crystal & symmetry & system & method & remark & result \\
\hline
Ba-Ag-Au-Zn compound Ba$_{2}$AgAu$_{3}$Zn$_{4}$ & P-4m2 & (100) face, BaAu$_{2}$Zn$_{2}$-terminated, with BaAgAuZn$_{2}$ beneath and, on the other side, BaAgAuZn$_{2}$-terminated, with BaAu$_{2}$Zn$_{2}$ beneath & DFT (r2SCAN) & - & average surface formation energy 0.73 J/m²; azimuthally averaged mean surface stress (tensile > 0) 0.2 N/m \\
ordered Hf$_{0.5}$Ti$_{0.5}$N & P4/mmm & neutral nitrogen vacancy defect (VN), Wyck. 1b, frac. coords. 0 0 0.5, N-rich environment & DFT (r2SCAN) & - & unrelaxed formation energy E$_{f}$ 3.26 eV; net moment change 0.0 μB \\
La3NbO7 & Cmcm & (110) surface, ending in half a plane of O over O and, on the other side, ending in half a plane of O over 3 O & DFT (r2SCAN) & - & average surface formation energy 0.86 J/m²; energy of filled surface states above the top of the valence band 0.29 eV; azimuthally averaged mean surface stress (tensile > 0) 1.3 N/m \\
rubidium gadolinium telluride RbGdTe$_{4}$ & P4/nbm & (001) face, terminated by a half layer of Rb, with 2 Te beneath, from the bulk band edges & hybrid DFT (HSE06) & The ionisation energy lies outside the usual range, so it may be wrong & E$_{vac}$ − E$_{VBM}$ 1.56 eV \\
brownmillerite Sr$_{2}$Co$_{2}$O$_{5}$ & Ima2 & neutral cobalt vacancy defect (VCo), Wyckoff position 4a at (0, 0, 0.5), Co-rich limit & r2SCAN+U & - & formation energy 2.72 eV \\
zinc-blende InP & F-43m & S on P's site next to a vacancy of P & hybrid DFT (HSE06) & the host may rearrange around S_P–v_P(0) & trap level E$_{t}$ − E$_{v}$ (2+/0) 0.83 eV; trap depth E$_{c}$ − E$_{t}$ (2+/0) 0.52 eV \\
monoclinic HfO$_{2}$ & - & indium–sulfur complex (InHf–SO) & PBE0 & In_Hf–S_O(+5) can rearrange into a lower defect; In_Hf–S_O(+5) may not be converged; the host may rearrange around S_O(+6); S_O(+6) may not be converged; a level of In_Hf–S_O may be missing & binding energy E$_{b}$ ((In$_{Hf}$-S$_{O}$)$^{5+}$ from In$_{Hf}^{-}$ + S$_{O}^{6+}$, positive if bound) 2.00 eV \\
betaII-Li$_{2}$FeSiO$_{4}$(010) surface & - & terminated by 2 Li, with 2 O beneath, from the bulk band edges & hybrid DFT (HSE06) & - & electron affinity (EA) 0.89 eV \\